Q: What does r²SCAN+rVV10 give for an isolated slab with 2 metal-atom layers built from bulk P42/nmc ZrO2 in the (110) orientation (indices based on a 3.6 × 3.6 × 5.2 Å unit cell, F substituted for 2 O per 26 Å² on each face, 2 F per O removed) (remark: not checked against measurements; the film left that phase as it relaxed, and what it became depends on the search)?
A: The interlayer relaxation between cation layers 1 and 2 relative to the bulk (numbered from the surface, averaged over both faces) is 11.1 %.

Q: What does r²SCAN+rVV10 give for a vacuum-separated HfO2 (-111) slab containing 8 cation layers and constructed from the monoclinic structure (space group P21/c) (relaxed in-plane lattice parameters, as-cut surface areas, clean surfaces) (remark: this method missed its lab check)?
A: The interlayer relaxation between cation layers 1 and 2 relative to the bulk (numbered from the surface, averaged over both faces) is 0.8 %, the interlayer relaxation between cation layers 2 and 3 relative to the bulk (numbered from the surface, averaged over both faces) is 0.5 %, the interlayer relaxation between cation layers 3 and 4 relative to the bulk (numbered from the surface, averaged over both faces) is 0.4 % and the interlayer relaxation between cation layers 4 and 5 relative to the bulk (numbered from the surface, averaged over both faces) is 0.4 %.